Formula & Symmetry & Case & Method & Remark & Result \\
\hline
Cs2SnCl6 & P-3m1 & neutral Cs interstitial, 27-atom cell, from the pure elements & DFT-PBEsol & - & formation energy -0.75 eV \\
ordered Hf$_{0.5}$Zr$_{0.25}$Ti$_{0.25}$Se$_2$ & - & Cl-on-Se substitution ($\mathrm{Cl_{Se}}$) (site 2 of 4) in a sheet, site fraction 1/16 & DFT-r2SCAN & - & workfunction 5.06 eV \\
SrCa$_2$Zn$_2$ intermetallic & Cmmm & (100) surface plane, film thickness 8.8 Å & r2SCAN+SOC & doubtful & density of states within about 0.2 eV of the Fermi energy 0.868 states/eV per atom \\
titanium vanadium oxide (TiVO$_4$) & P2$_1$/m & (010) surface plane, film thickness 5.5 Å & DFT-PBEsol & - & IP 4.89 eV \\